iron sesquisulfide in Cmc2₁ by r2SCAN+rVV10 => calculated least direct gap 0.72 eV
lanthanum aluminum oxide in P1̄ by r2SCAN meta-GGA => calculated least direct gap 4.90 eV [expt.: LaAlO3 (perovskite, R-3c): band gap 5.6 eV]
Al₃ScC₃ in Pnma by HSE06 hybrid DFT => calculated least direct gap 1.02 eV
SnBa₂O₃ in P6₃ by r2SCAN meta-GGA => calculated least direct gap 2.85 eV
Ca₂CN₂Cl₂ in C2/m by HSE06 hybrid DFT => calculated least direct gap 6.13 eV
CoCuAsO₅ in P1̄ by r2SCAN+U+rVV10 => calculated least direct gap 0.96 eV
CrAlCoBSe₆ in P1̄ by r2SCAN+rVV10 => calculated least direct gap 0.62 eV
As₂TeSeS in P2₁/m by HSE06 hybrid DFT => calculated least direct gap 0.95 eV, calculated band gap with spin-orbit coupling 0.88 eV
Rh₂CuO₄ in I4₁/amd by HSE06 hybrid DFT => calculated least direct gap 1.56 eV, density 7.36 g/cm³, energy above competing phases -16 meV/atom
Al₂SrSiO₃N₂ in P2₁2₁2₁ by HSE06 hybrid DFT => calculated least direct gap 5.29 eV
CoAsO₄ in I4₁md by r2SCANh => calculated least direct gap 2.76 eV, density 6.22 g/cm³, energy above competing phases 2 meV/atom
CdSr₂As₂ in Cmc2₁ by HSE06 hybrid DFT => calculated least direct gap 1.25 eV